Simulation summary

Formula, System, Method, Remark, Specific resistance added to the clean boundary's [fΩ m²], Specific resistance [fΩ m²], Mean electron reflection probability (incident from the (3 -4 0) grain) [%], Mean electron reflection probability (incident from the (2 -11 10) grain) [%], Landauer conductance per area [×10¹⁵ S/m²]
"interstitial C impurity at the asymmetric Σ75 grain boundary (3 -4 0)/(2 -11 10) of bcc Mo, misorientation angle 52.2°", "site at rank 118 of 140 in descending stability according to a machine-learned interatomic potential, solute atoms per area 0.67 nm⁻²", r²SCAN + Landauer transport, this method missed its lab check on pure metals' clean boundaries, 0.023, 0.968, 53.6, 52.9, 0.5503